hexagonal MoIr (space group #187) by DFT (r2SCAN) → ρ 16.23 g cm⁻³, mean distance to the closest neighbouring atom 2.742 Å, lattice parameter a 2.762 Å, lattice parameter c 4.462 Å, mean distance between the iridium site and the 12 closest atoms 2.752 Å
monoclinic CaBiAlO4 (space group #12) by DFT (r2SCAN) → ρ 5.018 g cm⁻³, mean distance to the closest neighbouring atom 1.871 Å, lattice parameter a 11.38 Å, lattice parameter b 5.680 Å, β (conventional cell) 119.7 deg, mean nearest-neighbour (NN) distance of aluminum for a coordination number of 3 1.752 Å
orthorhombic HfTi3C4 (space group #65) by DFT (r2SCAN) → ρ 7.143 g cm⁻³, mean distance to the closest neighbouring atom 2.187 Å, lattice parameter a 6.241 Å, lattice parameter b 8.821 Å, lattice parameter c 3.126 Å, mean distance between the hafnium site and the 6 closest atoms 2.246 Å
tetragonal ZrVAl2 (space group #139) by DFT (r2SCAN) → ρ 4.880 g cm⁻³, mean distance to the closest neighbouring atom 2.856 Å, lattice parameter a 4.039 Å, lattice parameter c 8.181 Å, mean distance between the zirconium site and the 12 closest atoms 2.868 Å
Sr4Sc4In3Ga (space group I4mm) by DFT (r2SCAN) → ρ 4.149 g cm⁻³, mean distance to the closest neighbouring atom 3.044 Å, lattice parameter a 7.066 Å, lattice parameter c 15.14 Å, mean nearest-neighbour (NN) distance of indium for a coordination number of 4 2.964 Å, mean nearest-neighbour (NN) distance of gallium for a coordination number of 4 2.821 Å
tetragonal SrCa2Zn (space group #99) by DFT (r2SCAN) → ρ 2.684 g cm⁻³, mean distance to the closest neighbouring atom 3.405 Å, lattice parameter a 3.880 Å, lattice parameter c 9.584 Å, mean distance between the zinc site and the 8 closest atoms 3.279 Å
tetragonal Y2O2ClBr (space group #99) by DFT-PBEsol → ρ 4.933 g cm⁻³, mean distance to the closest neighbouring atom 2.500 Å, lattice parameter a 3.807 Å, mean distance between the yttrium site and the 4 closest atoms 2.212 Å
tetragonal Cd2SeTe (space group #122) by DFT (r2SCAN) → ρ 5.607 g cm⁻³, mean distance to the closest neighbouring atom 2.711 Å, lattice parameter a 6.347 Å, lattice parameter c 12.69 Å, mean distance between the cadmium site and the 4 closest atoms 2.750 Å